Simulation summary

crystal	system	functional	remark	result
(0001)-oriented wurtzite-type Ga0.67Sc0.33N between Zr-terminated ZrB2(0001) electrodes at zero bias	N = 8 cation planes, zigzag-chain ordering of the minority cation, ZrB2 (AlB2 type) strained to the film, monodomain	RPBE on r2SCAN+rVV10 geometries	the same calculation in HSE06 missed its lab check; an interface reacted; carriers spilled into the film in r2SCAN+rVV10, so barriers and fields reflect a pinned band edge, not the interface	Φn (P pointing away from the interface) -0.26 eV; Schottky barrier for electrons ΦBn (P toward the contact) 1.51 eV; Φp (P pointing away from the interface) 3.44 eV; φBp at the interface where P points from the film into the electrode 1.67 eV
Pd/o-HfO2/Pd stack in short circuit ((001)-oriented Pca2_1 film, (111)-oriented metal)	tFE = 8 cation layers, Pd (fcc) strained to the FE, abrupt interfaces, single domain, P referenced to Fm-3m fluorite	HSE06 band edges on the r2SCAN+rVV10 line-up	this method missed its lab check; the electrode is strained by up to 5.3%; an electrode reconstructed	Φn (P pointing away from the interface) 3.10 eV; Schottky barrier for electrons ΦBn (P toward the contact) 3.85 eV; Φp (P pointing away from the interface) 3.07 eV; φBp at the interface where P points from the film into the electrode 2.33 eV
shorted FeCAP made of (001)-oriented Pca21 Hf0.5Zr0.5O2 and (111)-oriented, tantalum-terminated TaN electrodes	8 cation planes thick, ordered alloy, rock-salt TaN strained to fit the film, abrupt single-domain model, polarization counted from cubic fluorite, with 1/2 O added and 1/2 H added for each outermost cation at its top interface, polarized away from the top interface	RPBE on r2SCAN+rVV10 geometries	the same calculation in HSE06 missed its lab check; an electrode reconstructed; a band edge may be pinned at the Fermi level	Φn (P pointing away from the interface) 0.21 eV; Schottky barrier for electrons ΦBn (P toward the contact) 1.61 eV; Φp (P pointing away from the interface) 3.97 eV; φBp at the interface where P points from the film into the electrode 2.58 eV
W/o-Hf0.5Zr0.5O2/W stack in short circuit ((001)-oriented Pca2_1 film, (111)-oriented metal)	8 cation layers, ordered cation arrangement, mismatch taken up by straining the bcc W, abrupt interfaces, no domain walls, P = 0 taken at cubic fluorite	PBEsol on r2SCAN+rVV10 geometries	the same calculation in HSE06 missed its lab check; the electrode is strained by up to 6.7%	Schottky barrier for electrons ΦBn (P toward the contact) 2.09 eV; φBp at the interface where P points from the film into the electrode 1.97 eV